Computed values

orthorhombic Ba$_{2}$PdPtBi$_{4}$ (Amm2, #38)
functional: r2SCAN+rVV10
real part of the dielectric constant at a wavelength of 633 nm: -0.97
imaginary dielectric function ε$_{2}$(633 nm): 13